4H-SiC [P63mc], Ta migration by the interstitial mechanism, path: the lowest for long-range travel within one plane, charge 0 / DFT (r2SCAN) (remark: a rival form or path lies close; the supercell may bias an open shell's anisotropy; not checked against measurements) / slope of migration energy vs. tensile biaxial strain in the (001) plane: -114 meV/% / (∂E_m/∂ε)_min over orientations, uniaxial stress along [100], tension positive: -78 meV/% / largest (most positive) strain coefficient of the migration energy among orientations, under uniaxial tension along [100]: -11 meV/%
monoclinic hafnia, Mnᵢ migration, path: the lowest for long-range travel within one plane, charge +3 / DFT (r2SCAN) (remark: a rival form or path lies close; the supercell may bias an open shell's anisotropy; not checked against measurements) / slope of migration energy vs. tensile biaxial strain in the (001) plane: -16 meV/% / dE_m/dε (uniaxial stress ∥ [100], tensile ε > 0): -82 meV/%
theta-aluminum oxide [No. 12], Wᵢ migration, path: the lowest for long-range travel along one line, charge +2 / hybrid DFT (HSE06) (remark: a rival form or path lies close; the supercell may bias an open shell's anisotropy; not checked against measurements) / slope of migration energy vs. tensile biaxial strain in the (001) plane: 3 meV/% / dE_m/dε (uniaxial stress ∥ [100], tensile ε > 0): -67 meV/%
wurtzite gallium(III) nitride [No. 186], Tiᵢ migration, path: the lowest for long-range travel within one plane, charge +3 / DFT (r2SCAN) (remark: the supercell may bias an open shell's anisotropy; not checked against measurements) / slope of migration energy vs. tensile biaxial strain in the (001) plane: -45 meV/% / (∂E_m/∂ε)_min over orientations, uniaxial stress along [100], tension positive: -107 meV/% / largest (most positive) strain coefficient of the migration energy among orientations, under uniaxial tension along [100]: 60 meV/%
HfZrO4 [Pc], Ti migration by the interstitial mechanism, an ordered alloy, path: the lowest for long-range travel along one line, charge +2 / DFT (PBEsol) (remark: depends on the cell's size; a change of spin could lower the barrier; a rival form or path lies close; the supercell may bias an open shell's anisotropy; not checked against measurements) / slope of migration energy vs. tensile biaxial strain in the (001) plane: -87 meV/% / dE_m/dε (uniaxial stress ∥ [100], tensile ε > 0): -68 meV/%
bixbyite indium(III) oxide [No. 206], Feᵢ migration, path: the lowest for long-range travel, charge +3 / DFT (PBEsol) (remark: the supercell may bias an open shell's anisotropy; not checked against measurements) / lowest slope of migration energy vs. tensile biaxial strain in the (001) plane among hop orientations: -111 meV/% / rate of change of the diffusion barrier with equibiaxial tensile strain in the (001) plane, highest value over orientations: -17 meV/% / (∂E_m/∂ε)_min over orientations, uniaxial stress along [110], tension positive: -74 meV/% / largest (most positive) strain coefficient of the migration energy among orientations, under uniaxial tension along [110]: 58 meV/%
beta-silicon nitride, Crᵢ migration, path: the lowest for long-range travel along one line, charge +2 / DFT (PBEsol) (remark: the supercell may bias an open shell's anisotropy; not checked against measurements) / slope of migration energy vs. tensile biaxial strain in the (001) plane: -36 meV/% / (∂E_m/∂ε)_min over orientations, uniaxial stress along [100], tension positive: -41 meV/% / largest (most positive) strain coefficient of the migration energy among orientations, under uniaxial tension along [100]: 29 meV/%